Calculated properties

clean Ru(0001) surface, reaction HfCp(NMe2)3 → C11H22HfN3* + H* (by C-H scission; HfCp(NMe2)3 = (cyclopentadienyl)tris(dimethylamido)hafnium) at a full inhibitor layer of methanethiol (bound by MeSH → CH3S* + ½ H2; 6.3 per nm²), 1.57 nm² periodic slab model; rev-vdW-DF2//r²SCAN+rVV10 (remark: not checked against measurements; a product has no bond to the surface, and might desorb; the inhibitors move aside, over an unknown barrier); ΔE_r for forming the adsorbed products from the non-interacting reactants 0.95 eV
reaction Mo(CH3NCH2)(N(CH3)2)3* → Mo(N(CH3)2)3* + CH3NCH2* on Mo(111); RPBE//rev-vdW-DF2 (remark: this method puts whole depositions too far uphill); reaction energy with each species adsorbed separately -2.80 eV
bond scission of adsorbed HCOO that gives CO2* and H* on iridium (111); rev-vdW-DF2 (remark: not checked against measurements); reaction energy with each species adsorbed separately 0.20 eV
clean Cu(111) surface, reaction Ru(dmbd)(CO)3 → Ru(dmbd)(CO)2* + CO* (Ru(dmbd)(CO)3 = tricarbonyl(2,3-dimethylbutadiene)ruthenium) at a full inhibitor layer of butylphosphonic acid (bound by BuPO3H2 → PC4H10O3* + ½ H2; 5.4 per nm²), less one molecule per cell,, 1.48 nm² periodic slab model; r²SCAN+rVV10 (remark: not checked against measurements; the inhibitors move aside, over an unknown barrier; the reference layer relaxed to a lower form); ΔE_r for forming the adsorbed products from the non-interacting reactants 1.25 eV
bond scission of adsorbed PH3 that gives PH2* and H* on rhodium (111); optB88-vdW//rev-vdW-DF2 (remark: not checked against measurements); reaction energy with each species adsorbed separately -0.70 eV
methyl-terminated amorphous SiO2 with residual OH (2.8 Si-CH3 and 1.4 OH per nm²), a model of SiOCH, reaction O-[C3H9Si]* + Ru(EtCp)(NC4H4) → O-Ru(NC4H4)* + [C3H9Si]EtCp (Ru(EtCp)(NC4H4) = (ethylcyclopentadienyl)(pyrrolyl)ruthenium) at a full inhibitor layer of (dimethylamino)trimethylsilane (bound by SiMe3(NMe2) + H* → SiC3H9* + C2H7N; 0.7 per nm²), 1.45 nm² periodic slab model; optB88-vdW//r²SCAN+rVV10 (remark: not checked against measurements; one patch of a glass that a learned potential made; the slab may have a lower form); ΔE_r for forming the adsorbed products from the non-interacting reactants 1.86 eV; energy of the separated products relative to the separated reactants 3.47 eV
W(110) at a terrace loading of 3.5 Cl/nm², etch step *WCl + *Cl → WCl2(g) (the W is an adatom, and takes Cl from the terrace), in-plane supercell area: 1.13 nm2; RPBE//r²SCAN+rVV10 (remark: not checked against measurements; the open-shell product is less sure); energy of reaction with the products at infinite separation 5.53 eV; product desorption energy 5.48 eV
amorphous TiO2 with 4.1 OH per nm², reaction O-[C3H9Si]* + MoCl5 → O-MoCl4* + [C3H9Si]Cl at a full inhibitor layer of (dimethylamino)trimethylsilane (bound by SiMe3(NMe2) + H* → SiC3H9* + C2H7N; 3.4 per nm²), 1.46 nm² cell; optB88-vdW//r²SCAN+rVV10 (remark: not checked against measurements; a surface atom is drawn up, over an unknown barrier; one patch of a glass that a learned potential made; other bonds change too); ΔE_r for forming the adsorbed products from the non-interacting reactants -0.43 eV; energy of the separated products relative to the separated reactants -0.38 eV